Simulation summary

- triclinic Si3PON5 (space group P1): DFT (r2SCAN) fraction of the positive contribution to thermal expansion canceled by modes with negative Grüneisen parameters at 300 K (r2SCAN) 29 %